Computed values

CaPtZnGa [R3m] | GGA-PBEsol | formation enthalpy: -0.62 eV atom⁻¹
RuCu3Al8 [C222] | PET-MAD-S 1.6 (machine-learned potential) | formation enthalpy: -0.24 eV atom⁻¹
Na2InAl [F-43m] | r²SCAN | formation enthalpy: -0.08 eV atom⁻¹
CeNiGa [P-62m] | PET-OMat-S (machine-learned potential) | formation enthalpy: -0.60 eV atom⁻¹
Ti₄Hf₂C₅ [R3̄m] | PET-OMat-S (machine-learned potential) | formation enthalpy: -0.70 eV atom⁻¹
Rb4EuCl6 [R-3c] | PBE+U | formation enthalpy: -2.44 eV atom⁻¹
NbGe₂Sb [P3m1] | r2SCAN+D3(BJ) | formation enthalpy: 0.28 eV atom⁻¹
Li₄Pt₂AgAl [R3̄m] | GGA-PBE (remark: doubtful: it includes the strain energy of another functional's geometry) | formation enthalpy: -0.43 eV atom⁻¹
IrCo₂NiPt₄ [P4/mmm] | DFT-LDA (remark: doubtful: it includes the strain energy of another functional's geometry) | formation enthalpy: 0.14 eV atom⁻¹
NbSiC₂ [P3m1] | PW91 (remark: doubtful: it includes the strain energy of another functional's geometry) | formation enthalpy: -0.02 eV atom⁻¹
HfTi₂W₃N₆ [P3m1] | PET-OMAD-S (machine-learned potential) | formation enthalpy: -1.01 eV atom⁻¹
Sc3Ga2N5 [C2/m] | GGA-PBE | formation enthalpy: -1.10 eV atom⁻¹